DFT results

PBEsol gives Pb$_2$NiWO$_6$ (space group Fm$\bar{3}$m) a ΔH$_f$ of -1.52 eV/atom.
PBE gives MnFeCo$_2$Ni$_4$ (space group Pmm2) (remark: doubtful: it includes the strain energy of another functional's geometry) a ΔH$_f$ of -0.05 eV/atom.